DFT results

Formula, Space group, Method, Result
Li2SbPO2F6, "P1, #1", DFT (r2SCAN), antimony 5s occupation number per atom 1.6; mean energy of the filled antimony 5s states measured from the valence band edge -5.28 eV; antimony 5p occupation number per atom 1.2; mean energy of the filled antimony 5p states measured from the valence band edge -3.81 eV; phosphorus 3p occupation number per atom 1.0; mean energy of the filled phosphorus 3p states measured from the valence band edge -5.61 eV
Pd2Li6O7, "P-1, #2", DFT (r2SCAN), palladium 4d occupation number per atom 7.9; mean energy of the filled palladium 4d states measured from the valence band edge -3.84 eV; oxygen 2p occupation number per atom 5.1; mean energy of the filled oxygen 2p states measured from the valence band edge -2.59 eV
GaBiO3, "Pnma, #62", DFT (r2SCAN), gallium 4p occupation number per atom 0.8; mean energy of the filled gallium 4p states measured from the valence band edge -4.64 eV; oxygen 2p occupation number per atom 5.0; mean energy of the filled oxygen 2p states measured from the valence band edge -2.92 eV
PbGeO3, Pm-3m, DFT (r2SCAN), lead 6s occupation number per atom 1.9; mean energy of the filled lead 6s states measured from the valence band edge -5.01 eV; lead 6p occupation number per atom 0.8; mean energy of the filled lead 6p states measured from the valence band edge -3.47 eV; germanium 4s occupation number per atom 0.6; mean energy of the filled germanium 4s states measured from the valence band edge -8.61 eV
CrPbO3, "Pm-3m, #221", r2SCAN+U, oxygen 2p occupation number per atom 4.9; O 2p-band center vs. EF (occupied states) -3.17 eV
Ho2CdGe2, P4/mbm, DFT (r2SCAN), holmium 5d occupation number per atom 2.3; Ho 5d-band center vs. EF (occupied states) -2.45 eV; cadmium 4d occupation number per atom 9.9; Cd 4d-band center vs. EF (occupied states) -9.24 eV; germanium 4s occupation number per atom 1.4; Ge 4s-band center vs. EF (occupied states) -9.02 eV
MgCrPt6, P4/mmm, DFT (r2SCAN), chromium 3d occupation number per atom 4.9; Cr 3d-band center vs. EF (occupied states) -2.10 eV; platinum 5d occupation number per atom 9.0; Pt 5d-band center vs. EF (occupied states) -3.51 eV
NiFeLa2Ge4, "Amm2, #38", DFT (r2SCAN), nickel 3d occupation number per atom 8.9; Ni 3d-band center vs. EF (occupied states) -2.13 eV; germanium 4s occupation number per atom 1.4; Ge 4s-band center vs. EF (occupied states) -8.83 eV; germanium 4p occupation number per atom 2.8; Ge 4p-band center vs. EF (occupied states) -3.02 eV
Pt7Y3Si4, "C2/m, #12", DFT (r2SCAN), yttrium 4d occupation number per atom 2.2; Y 4d-band center vs. EF (occupied states) -3.37 eV; platinum 5d occupation number per atom 9.0; Pt 5d-band center vs. EF (occupied states) -4.08 eV; silicon 3p occupation number per atom 2.9; Si 3p-band center vs. EF (occupied states) -4.36 eV
Ga3Pd4Ba2Ge, "P-4m2, #115", DFT (r2SCAN), barium 5p occupation number per atom 5.9; Ba 5p-band center vs. EF (occupied states) -13.32 eV; palladium 4d occupation number per atom 9.3; Pd 4d-band center vs. EF (occupied states) -3.20 eV; gallium 4s occupation number per atom 1.4; Ga 4s-band center vs. EF (occupied states) -6.19 eV
CuCoMg, "Imma, #74", DFT (r2SCAN), cobalt 3d occupation number per atom 7.9; Co 3d-band center vs. EF (occupied states) -2.15 eV; copper 3d occupation number per atom 9.8; Cu 3d-band center vs. EF (occupied states) -3.27 eV
CuHoGe, "P63/mmc, #194", DFT (r2SCAN), germanium 4p occupation number per atom 3.4; Ge 4p-band center vs. EF (occupied states) -2.85 eV
Pd6NiSb, "C2/m, #12", DFT (r2SCAN), antimony 5p occupation number per atom 3.1; Sb 5p-band center vs. EF (occupied states) -4.74 eV
Fe6TiHf5, "Immm, #71", DFT (r2SCAN), hafnium 5d occupation number per atom 3.2; Hf 5d-band center vs. EF (occupied states) -2.41 eV; titanium 3d occupation number per atom 2.8; Ti 3d-band center vs. EF (occupied states) -1.96 eV; iron 3d occupation number per atom 7.0; Fe 3d-band center vs. EF (occupied states) -1.63 eV
TiH2Cl3, "P63/mmc, #194", r2SCAN+U+rVV10, titanium 3d occupation number per atom 2.5; hydrogen 1s occupation number per atom 1.0; mean energy of the filled hydrogen 1s states measured from the valence band edge -4.59 eV; chlorine 3p occupation number per atom 5.4; mean energy of the filled chlorine 3p states measured from the valence band edge -3.32 eV
Ba2GaSbO, P21/m, r2SCAN+rVV10, barium 5p occupation number per atom 5.9; mean energy of the filled barium 5p states measured from the valence band edge -13.68 eV; gallium 4s occupation number per atom 1.4; mean energy of the filled gallium 4s states measured from the valence band edge -5.27 eV; gallium 4p occupation number per atom 1.8; mean energy of the filled gallium 4p states measured from the valence band edge -2.62 eV
C13H13IO4S, "P-1, #2", r2SCAN+rVV10, carbon 2p occupation number per atom 2.7; mean energy of the filled carbon 2p states measured from the valence band edge -5.17 eV; hydrogen 1s occupation number per atom 0.7; mean energy of the filled hydrogen 1s states measured from the valence band edge -5.63 eV; oxygen 2p occupation number per atom 4.5; mean energy of the filled oxygen 2p states measured from the valence band edge -4.24 eV
As2P, P1, DFT (r2SCAN), arsenic 4s occupation number per atom 1.8; mean energy of the filled arsenic 4s states measured from the valence band edge -10.60 eV; arsenic 4p occupation number per atom 3.2; mean energy of the filled arsenic 4p states measured from the valence band edge -3.66 eV; phosphorus 3p occupation number per atom 3.3; mean energy of the filled phosphorus 3p states measured from the valence band edge -3.63 eV
Al2AgBa, "R-3m, #166", DFT (r2SCAN), barium 5p occupation number per atom 6.0; Ba 5p-band center vs. EF (occupied states) -14.00 eV; silver 4d occupation number per atom 9.7; Ag 4d-band center vs. EF (occupied states) -5.71 eV; aluminum 3p occupation number per atom 2.6; Al 3p-band center vs. EF (occupied states) -2.53 eV
C9H10N2S, "P-1, #2", r2SCAN+rVV10, carbon 2p occupation number per atom 2.8; mean energy of the filled carbon 2p states measured from the valence band edge -5.35 eV; hydrogen 1s occupation number per atom 0.7; mean energy of the filled hydrogen 1s states measured from the valence band edge -5.86 eV; nitrogen 2p occupation number per atom 3.4; mean energy of the filled nitrogen 2p states measured from the valence band edge -4.95 eV
C8H14N4O, P-1, r2SCAN+rVV10, carbon 2p occupation number per atom 2.7; mean energy of the filled carbon 2p states measured from the valence band edge -5.65 eV; hydrogen 1s occupation number per atom 0.6; mean energy of the filled hydrogen 1s states measured from the valence band edge -5.67 eV; oxygen 2p occupation number per atom 4.7; mean energy of the filled oxygen 2p states measured from the valence band edge -4.02 eV
Y3Au2In, P4/mmm, DFT (r2SCAN), indium 5p occupation number per atom 2.4; In 5p-band center vs. EF (occupied states) -2.14 eV
YNbRh2Sb2, Pmn21, DFT (r2SCAN), antimony 5s occupation number per atom 1.5; mean energy of the filled antimony 5s states measured from the valence band edge -9.96 eV; antimony 5p occupation number per atom 3.5; mean energy of the filled antimony 5p states measured from the valence band edge -3.27 eV
Mn2Rb3Br4Cl3, "Immm, #71", r2SCAN+U+rVV10, rubidium 4p occupation number per atom 6.0; mean energy of the filled rubidium 4p states measured from the valence band edge -9.26 eV; manganese 3d occupation number per atom 5.2; mean energy of the filled manganese 3d states measured from the valence band edge -2.76 eV; bromine 4p occupation number per atom 5.7; mean energy of the filled bromine 4p states measured from the valence band edge -1.34 eV
Sn2Pd2NbY, "Pmn21, #31", DFT (r2SCAN), tin 5s occupation number per atom 1.3; mean energy of the filled tin 5s states measured from the valence band edge -7.53 eV; tin 5p occupation number per atom 3.0; mean energy of the filled tin 5p states measured from the valence band edge -2.38 eV
CuAu2Ge, "P4/mmm, #123", DFT (r2SCAN), germanium 4p occupation number per atom 2.8; Ge 4p-band center vs. EF (occupied states) -4.31 eV
MoOF2, "Immm, #71", r2SCAN+U+rVV10, molybdenum 4d occupation number per atom 3.6; Mo 4d-band center vs. EF (occupied states) -4.87 eV; oxygen 2p occupation number per atom 4.8; O 2p-band center vs. EF (occupied states) -4.62 eV; fluorine 2p occupation number per atom 5.6; F 2p-band center vs. EF (occupied states) -6.42 eV
GaPdBa, "Pbcm, #57", DFT (r2SCAN), barium 5p occupation number per atom 5.9; Ba 5p-band center vs. EF (occupied states) -14.15 eV; palladium 4d occupation number per atom 9.4; Pd 4d-band center vs. EF (occupied states) -3.27 eV; gallium 4s occupation number per atom 1.4; Ga 4s-band center vs. EF (occupied states) -6.27 eV
V2Mn3Ca2Ba7O20, "R-3m, #166", r2SCAN+U, oxygen 2p occupation number per atom 5.1; mean energy of the filled oxygen 2p states measured from the valence band edge -2.56 eV
Co2LaSb2, "I4/mmm, #139", DFT (r2SCAN), antimony 5s occupation number per atom 1.5; Sb 5s-band center vs. EF (occupied states) -10.36 eV; antimony 5p occupation number per atom 3.5; Sb 5p-band center vs. EF (occupied states) -3.92 eV
AuMnSb, "F-43m, #216", DFT (r2SCAN), manganese 3d occupation number per atom 5.6; Mn 3d-band center vs. EF (occupied states) -3.26 eV; gold 5d occupation number per atom 9.7; Au 5d-band center vs. EF (occupied states) -4.65 eV; antimony 5s occupation number per atom 1.8; Sb 5s-band center vs. EF (occupied states) -9.66 eV
La2MgPd4Si3, P-4m2, DFT (r2SCAN), silicon 3p occupation number per atom 3.0; Si 3p-band center vs. EF (occupied states) -3.00 eV